DFT results

With ωB97X-D3(BJ), we obtain for the transition state of the gas-phase oxidative addition MoI4 + NH3 → MoH(NH2)I4 (triplet path) a breaking N–H bond length of 1.83 Å, a N–H Mayer BO (bond being broken) of 0.11, a length of the forming Mo–N bond of 2.10 Å, a forming-bond Mo-N Mayer BO of 0.64, a length of the forming Mo–H bond of 1.66 Å and a forming-bond Mo-H Mayer BO of 0.75.
With PBE0-D3(BJ), we obtain for gaseous CH3CH(CH3)NCHCHNH a N-H internuclear distance of 1.02 Å.
Calculations on the transition state of the gas-phase oxidative addition Rh(Me-amd)(CO)2 + NH3 → RhH(Me-amd)(NH2)(CO)2 (singlet path; Me-amd: N,N'-dimethylacetamidinate) with ωB97X-D3(BJ) yield a breaking N–H bond length of 1.54 Å, a N–H Mayer BO (bond being broken) of 0.25, a length of the forming Rh–N bond of 2.05 Å, a forming-bond Rh-N Mayer BO of 0.69, a length of the forming Rh–H bond of 1.56 Å and a forming-bond Rh-H Mayer BO of 0.69.
Calculations on the gas-phase oxidative addition Rh(hfac)(CO) + NH3 → RhH(hfac)(NH2)(CO) (hfac: hexafluoroacetylacetonate) with ωB97X-D3(BJ) yield a d(N–H) of the broken bond in the product of 2.70 Å, a Mayer bond index for the cleaved N-H bond in the product of 0.04, an interatomic distance R(Rh-N) of the newly created bond in the product of 1.93 Å, a Mayer bond order of the product's new rhodium–nitrogen bond of 1.11, an interatomic distance R(Rh-H) of the newly created bond in the product of 1.50 Å and a Mayer bond order of the product's new rhodium–hydrogen bond of 0.95.
With ωB97X-D3(BJ), we obtain for the transition state of the gas-phase oxidative addition Rh(acac)(CO) + NH3 → RhH(acac)(NH2)(CO) (singlet path; acac: acetylacetonate) a breaking N–H bond length of 1.65 Å, a N–H Mayer BO (bond being broken) of 0.35, a length of the forming Rh–N bond of 2.00 Å, a forming-bond Rh-N Mayer BO of 0.77, a length of the forming Rh–H bond of 1.54 Å and a forming-bond Rh-H Mayer BO of 0.72.
Calculations on the vapor-phase oxidative addition of NH3 at the metal center of Ru(dmbd)(CO)2 leading to RuH(dmbd)(NH2)(CO)2 (dmbd: 2,3-dimethylbutadiene) with ωB97X-V (remark: a species has a lower, rearranged form) yield a d(N–H) of the broken bond in the product of 3.06 Å, a Mayer bond index for the cleaved N-H bond in the product of 0.02, an interatomic distance R(Ru-N) of the newly created bond in the product of 1.95 Å, a Mayer bond order of the product's new ruthenium–nitrogen bond of 0.88, an interatomic distance R(Ru-H) of the newly created bond in the product of 1.57 Å and a Mayer bond order of the product's new ruthenium–hydrogen bond of 0.90.